According to GGA-PBE, SnSi$_{3}$Ge$_{4}$ (Amm2, No. 38) has an a-axis length of 4.059 Å, a cell length b of 8.140 Å, a c-axis lattice parameter of 11.53 Å, a calculated density of 4.303 g/cm³, an average distance from each atom to its closest neighbor of 2.453 Å and a mean nearest-neighbour (NN) distance of silicon for a coordination number of 4 of 2.458 Å.
At the GGA-PBE level, a Se substitutional on P (Se$_{P}$) in PtBaP (P2$_{1}$3, No. 198) (1 in 8) shows a substitution energy E$_{sub}$ of 0.06 eV.
At the PET-MAD-S 1.6 (machine-learned potential) level, Ge3Si3N8 (Pm) shows a volume of 11.3 Å3/atom.
At the HSE03 level, a two-dimensional crystal of bulk Janus 3R-MoSSe (4 layers) (remark: doubtful: the step to a band edge, which was taken from another method's bands, may not hold here) shows an ionization energy of 3.77 eV.
At the WC level, a two-dimensional crystal of PtTa$_{3}$S$_{8}$ (remark: doubtful: it includes the strain energy of another functional's geometry) shows a ΔE$_{mix}$ vs. isostructural 2D TaS$_{2}$ and 2D PtS$_{2}$ of 99.11 meV/atom.
At the r²SCAN level, the (100) surface of Fe$_{2}$BaP$_{2}$O$_{8}$ (P$\bar{1}$, No. 2) (4.0 Å film) shows an electron affinity of 3.53 eV.
According to PET-OMat-S (machine-learned potential), a neutral Ti-on-Sb antisite defect (Ti$_{Sb}$) in half-Heusler CoTiSb (24-atom cell, from the pure elements) has an energy of formation of 2.34 eV.
According to PBE+D3(BJ), a sheet of Al2SeS (R3m) (2 layers) (remark: doubtful) has an ionization energy of 5.84 eV.
At the r²SCAN level, Sc3GaB5Al3N12 (P31m) shows a calculated density of 3.716 g/cm³, an average distance from each atom to its closest neighbor of 1.698 Å, an a-axis length of 5.168 Å, a c-axis lattice parameter of 9.807 Å, a mean nearest-neighbour (NN) distance of gallium for a coordination number of 4 of 1.993 Å and a mean nearest-neighbour (NN) distance of boron for a coordination number of 4 of 1.702 Å.
According to GGA-PBE, InAlPSb (Pmm2) has a volume of 27.6 Å3/atom.
According to r²SCAN, the (100) surface of RhLaGe$_{3}$ (I4mm, No. 107) (6.7 Å film) (remark: doubtful) has an electronic DOS in a window of about ±0.2 eV centered on the Fermi energy of 0.332 states/eV per atom.
At the HSE06@PBE level, a two-dimensional crystal of 1T-HfSe$_{2}$ (1 layer) shows an ionization energy of 5.91 eV.
According to PBE+D3(BJ), a two-dimensional crystal of 1T-SnSe$_{2}$ (5 layers) has an average distance from each atom to its closest neighbor of 2.730 Å, a separation of the outermost nuclei along the surface normal of 27.24 Å and an average spacing between neighboring layers of 6.014 Å.
At the PBEsol+D3 level, an In substitutional on Ca (In$_{Ca}$) in Ca$_{2}$SrF$_{6}$ (I4/mmm, No. 139) (25% In) (remark: doubtful) shows a net spin magnetization integrated over the cell of 0.371 Bohr magnetons and a highest spin magnetic moment among all atomic sites of 0.127 Bohr magnetons.
At the GGA-PBEsol level, Ag6Al5InO12 (P-31m) shows a formation energy of -1.88 eV per atom.
At the GGA-PBEsol level, AlGa (R$\bar{3}$m, No. 166) shows an electronic DOS in a window of about ±0.4 eV centered on the Fermi energy of 0.392 states/eV per atom.
At the GGA-PBEsol level, the neutral Ge self-interstitial (Ge$_{i}$) in Si$_{4}$CGe$_{3}$ (Amm2, No. 38) (32-atom cell) shows an electronic DOS in a window of about ±0.4 eV centered on the Fermi energy of 0.145 states/eV per atom.
At the PW91 level, a neutral Co-on-Cl antisite in a sheet of CoCl2 (36-atom cell) (remark: doubtful) shows an ionization energy of 5.85 eV.
At the r²SCAN level, Nb$_{2}$TaZrHfN$_{5}$ (Imm2, No. 44) shows a computed E$_{g}$ of 0.00 eV.
According to PBEsol+U, a neutral F vacancy (site 1 of 2) in Li2MnF6 (P42/mnm) (36-atom cell) has a net spin magnetization integrated over the cell of 13 Bohr magnetons and a highest spin magnetic moment among all atomic sites of 3.737 Bohr magnetons.
According to DFT-LDA, an In substitutional on Hf (In$_{Hf}$) (site 2 of 2) in ZrHf$_{3}$O$_{8}$ (Pmm2, No. 25) (1 in 6) (remark: doubtful) has a net spin magnetization integrated over the cell of 0.008 Bohr magnetons and a highest spin magnetic moment among all atomic sites of 0.001 Bohr magnetons.
At the DFT-LDA level, Td-WTe$_{2}$ (remark: doubtful: it includes the strain energy of another functional's geometry) shows a formation energy of -0.12 eV per atom. When it is measured, the formation enthalpy is -38 kJ/mol, or -0.131 eV/atom (single crystal, 298.15 K, fluorine combustion calorimetry).
According to GGA-PBE, WHfC (P3m1, No. 156) has an a-axis length of 3.122 Å, a c-axis lattice parameter of 5.030 Å, a calculated density of 14.65 g/cm³, an average distance from each atom to its closest neighbor of 2.191 Å and a shortest interatomic distance of 2.159 Å.
At the PET-MAD-S 1.6+D3(BJ) (machine-learned potential) level, Al$_{4}$GaP$_{4}$As (R3m, No. 160) shows a formation energy of -0.65 eV per atom.
According to r²SCAN, neutral interstitial Cu (Cu$_{i}$) in Si$_{4}$C$_{3}$Ge (Pmm2, No. 25) (32-atom cell) has a maximum atomic displacement in the host lattice of 0.569 Å.
At the PET-MAD-S 1.6 (machine-learned potential) level, the (11$\bar{2}$0) surface of CuAgCl$_{2}$ (P3m1, No. 156) (3.9 Å film) shows a surface energy per unit area of 0.12 J m⁻².
At the GGA-PBEsol level, Al$_{4}$Tb (Imma, No. 74) shows a highest spin magnetic moment among all atomic sites of 5.903 Bohr magnetons.
At the DFT-LDA level, TiTaPN (I$\bar{4}$m2, No. 119) shows a volume of 12.7 Å3/atom.
At the PBE+D3(BJ) level, PtSnS$_{2}$Se$_{2}$ (Pm, No. 6) (remark: doubtful: the gap is so narrow that the bands may be inverted) shows an electron effective mass of 0.65 mₑ.
According to DFT-LDA, La substituting for Ba in trigonal BaSi2 (P-3m1) (1 in 9) (remark: doubtful: it includes the strain energy of another functional's geometry) has a substitution energy E$_{sub}$ of -0.38 eV.
According to GGA-PBE, an Ag substitutional on Zn (Ag$_{Zn}$) in PbZn (Pm$\bar{3}$m, No. 221) (1 in 16) has an electronic DOS in a window of about ±0.4 eV centered on the Fermi energy of 0.452 states/eV per atom.
At the GGA-PBE level, a Bi substitutional on Zr (Bi$_{Zr}$) in rutile-type ZrO$_{2}$ (1 in 8) (remark: doubtful) shows a net spin magnetization integrated over the cell of 0.495 Bohr magnetons and a highest spin magnetic moment among all atomic sites of 0.088 Bohr magnetons.